DFT results

Q: What does r2SCAN+SOC give for a neutral Sn-on-In antisite (site 6 of 6) in Ag2In6Sn (space group Cm) (27-atom cell)?
A: The density of states within about 0.4 eV of the Fermi level is 0.397 states/eV per atom.

Task: estimate the optB88-vdW result for cubic titanium trialuminide.
Answer: density of states within about 0.4 eV of the Fermi level 0.536 states/eV per atom

Q: What does r2SCAN give for substitutional iodine on the tellurium site (I_Te) (4-fold site) in Sc₃Te₄ (space group #55) (substitution level 1/16)?
A: The density of states within about 0.4 eV of the Fermi level is 0.447 states/eV per atom.

Q: What does rVV10 give for substitutional copper on the titanium site (Cu_Ti) in Te₄TiZr (space group #10) (substitution level 1/4)?
A: The density of states within about 0.4 eV of the Fermi level is 0.515 states/eV per atom.

Task: estimate the r2SCAN result for substitutional silicon on the chromium site (Si_Cr) in MAX-phase chromium aluminium carbide (substitution level 1/16) (remark: doubtful).
Answer: density of states within about 0.4 eV of the Fermi level 0.532 states/eV per atom, spin polarisation near the Fermi level 17.63 %, net spin moment of the cell 14.53 μB and largest spin moment on one atom 1.548 μB

Q: What does PBEsol give for a neutral zinc-on-aluminum antisite (Zn_Al) in AlCaZn (space group #12) (36 atoms per supercell)?
A: The density of states within about 0.4 eV of the Fermi level is 0.477 states/eV per atom.

Task: estimate the PBEsol result for Co substituting for Rh in La3Ir7Rh2 (space group C2/m) (1 in 6).
Answer: density of states within about 0.4 eV of the Fermi level 0.905 states/eV per atom, spin polarisation near the Fermi level -3.90 %, net spin moment of the cell 0.864 μB and largest spin moment on one atom 0.761 μB

Q: What does r2SCAN give for substitutional nickel on the gold site (Ni_Au) (site 2 of 3) in Au₄Ba₂Ga₃Sn (space group #21) (substitution level 1/12)?
A: The density of states within about 0.4 eV of the Fermi level is 0.449 states/eV per atom.

Task: estimate the LDA result for TaSe3 (space group P21/m).
Answer: density of states within about 0.4 eV of the Fermi level 0.200 states/eV per atom

Task: estimate the TPSS result for A15 Cr₃Ge.
Answer: density of states within about 0.4 eV of the Fermi level 0.759 states/eV per atom

Task: estimate the HISS result for SeV₂ (space group #129).
Answer: density of states within about 0.4 eV of the Fermi level 0.516 states/eV per atom

Task: estimate the r2SCAN result for substitutional hafnium on the vanadium site (Hf_V) in Ga₂O₄V (space group #74) (substitution level 1/4).
Answer: density of states within about 0.4 eV of the Fermi level 0.108 states/eV per atom, spin polarisation near the Fermi level 12.81 %, net spin moment of the cell 2.825 μB and largest spin moment on one atom 2.255 μB